compound	symmetry	theory	real part of the refractive index at 589 nm with the electric field perpendicular to c	refractive index n in the crystallographic c direction at λ = 589 nm
Ra₂Ca₂Bi₂S	I4/mmm	r2SCAN shifted to the HSE06 gap with spin–orbit coupling	3.66	4.19